## A15 Mo3Ge [Pm-3n]
HSE06 hybrid DFT results
density of states within about 0.4 eV of the Fermi level: 0.394 states/eV per atom

## D022 tantalum trialuminide
HSE06 hybrid DFT results
density of states within about 0.4 eV of the Fermi level: 0.118 states/eV per atom
highest zone-centre vibration of the computed cell: 365.0 cm⁻¹